- hydroxylated monoclinic HfO2(-111), with 2.3 terminal OH and 2.3 bridging OH per nm², surface Hf atom (bonded to 7 O; 1.6 Å below the adsorbate-free surface's top heavy atom) beside reacted HF (split into F (on Hf) and H (on O)), coverage 0.76 per nm²: r2SCAN ΔSCF on r2SCAN+rVV10 geometries (remark: its lab check passed, but had no case like this; other products may be lower; less sure for a transition metal in a compound) hafnium 4f7/2 core-electron binding energy shift (ΔCEBE) from the same level in the substrate 0.30 eV, Hf 4f7/2 initial-state shift vs. the substrate line 0.12 eV, Hf 4f7/2 final-state shift vs. the substrate line 0.18 eV